Computed values

DFT (r2SCAN) predicts that Ag1 Ba1(0 1 0) (space group Pnma, orthorhombic) (7.3 Å thick film) has a WF of 2.51 eV. hybrid DFT (HSE06) gives Ca1 Co1 Ge2 Pd1(1 0 0) (space group I$\bar{4}$m2, tetragonal) (6.1 Å thick film) (remark: doubtful) a WF of 3.80 eV. DFT (PBEsol) predicts that a (100)-oriented film of Cu1 Ti1 W1 (~8 Å thick, indexed on the ordered crystal's axes, outermost Cu replaced by Ni) has a WF of 3.93 eV. DFT (r2SCAN) predicts that N5 Zr4(0 0 1) (space group C2/m, monoclinic) (6.8 Å thick film) has a WF of 3.57 eV. DFT (PBEsol) predicts that C1 N5 Nb2 Ti4(1 0 0) (space group C2/m, monoclinic) (4.5 Å thick film) has a WF of 3.25 eV. BEEF-vdW gives Ag9 Cu1(1 0 1) (space group P4/m, tetragonal) (10.1 Å thick film) (remark: doubtful: the cell, or its vacuum, may be too small for this result) a WF of 4.28 eV. DFT (r2SCAN) predicts that N1 Sc1 Sn1 Ti1(10$\bar{1}$0) (space group P6$_3$mc, hexagonal) (13.7 Å thick film) has a WF of 3.49 eV. hybrid DFT (HSE06) predicts that the (110) surface of LiNbOsSn (space group F-43m) (13.4 Å film) (remark: doubtful) has a WF of 3.86 eV. DFT (r2SCAN) predicts that Au1 Ti1 Zn2(1 1 0) (space group F$\bar{4}$3m, cubic) (8.8 Å thick film) has a WF of 4.56 eV. r²SCAN+SOC gives the (001) surface of LaRhSn2 (space group Cmcm) (9.2 Å film) a WF of 4.10 eV. r²SCAN+rVV10 predicts that the (0 1 0) face of iron diantimonide (FeSb$_2$) (space group Pnnm, orthorhombic) (12.9 Å thick film) (remark: doubtful) has a WF of 4.91 eV. WC gives Ge1 La1 Rh1(1 1 0) (space group C2/m, monoclinic) (8.2 Å thick film) a WF of 3.79 eV. DFT (PBEsol) gives a (100) film of HfWTi2O8 (about 10 Å thick ({100} on the underlying tetragonal axes), with Se for the outermost O) a WF of 5.25 eV. DFT (PBEsol) predicts that a (010)-oriented film of Pd6 Y1 Zn5 (approximately 12 Å in thickness, {110}-oriented in the parent tetragonal frame, platinum in place of the outermost palladium) has a WF of 4.83 eV. DFT (PBEsol) gives a (110) film of Cs2TlMnCl6 (about 8 Å thick (on the ordered crystal's own axes), with I for the outermost Cl) a WF of 5.23 eV. DFT (PBEsol) gives a (010)-oriented film of Co2 Hf2 Zn1 (~10 Å thick, indexed on the ordered crystal's axes, outermost Co replaced by Cu) a WF of 4.33 eV.